DFT results

- LuLaRu6Si4 (space group P6/mmm): DFT (PBEsol) mean atomic volume 16.0 A^3/atom
- Pt$_3$GeSe$_4$, free-standing 2D crystal: optB88-vdW (remark: doubtful) EA 5.52 eV